Simulation summary

[LAK on r2SCAN geometries] InGaZnO4 in the amorphous state, O atom (neighbours Zn at 1.90 Å (which has 4 O), Zn at 1.94 Å (4 O), Zn at 1.98 Å (4 O), In at 2.12 Å (4 O); 2.99 Å from the defect) at an O vacancy (charge +1; the missing O was bonded to 3 In; nearest metals In at 1.9 Å, In at 2.0 Å, In at 2.2 Å, Zn at 3.1 Å and In at 3.2 Å) (remark: a learned potential made the glass; it may ionize in a larger cell; this form is never the stable one in HSE06): local s spin magnetization inside the PAW sphere = 0.008 electrons, α minus β p-electron population in the atom's PAW sphere = 0.069 electrons